reaction Ni(CH2CHCH2)(Cp)* → Ni(CH2CCH2)(Cp)* + H* on Si-terminated NiSi2(111) by rev-vdW-DF2 (remark: this method missed its lab check; only an estimate, as no saddle converged) => reaction barrier measured from the adsorbed reactant 1.01 eV, E_TS relative to the gas-phase reactant -0.71 eV